Calculated properties

Q: What does the study of a defect in DD-RSH-CAM (with r²SCAN+rVV10's lattice and size correction) give for H in an interstitial position in Ga1 Mg2 O6 Sb1 [No. 146]?
A: The formation energy of interstitial H⁺ at the valence-band top, from H2 gas, by DD-RSH-CAM is -3.37 eV.

Q: What does the study of a defect in DD-RSH-CAM (with r²SCAN+rVV10's lattice and size correction) give for interstitial H in MgSb2O6 [P321]?
A: The formation energy of interstitial H⁺ at the valence-band top, from H2 gas, by DD-RSH-CAM is -4.09 eV.

Q: What does the study of a defect in DD-RSH-CAM (with r²SCAN+rVV10's lattice and size correction) give for interstitial H in SbO(PO4) [C2/c]?
A: The formation energy of interstitial H⁺ at the valence-band top, from H2 gas, by DD-RSH-CAM is -4.50 eV.

Q: What does the study of a defect in DD-RSH-CAM (with r²SCAN+rVV10's lattice and size correction) give for H in an interstitial position in P1 S4 Sb1 [No. 2]?
A: The formation energy of interstitial H⁺ at the valence-band top, from H2 gas, by DD-RSH-CAM is -0.57 eV.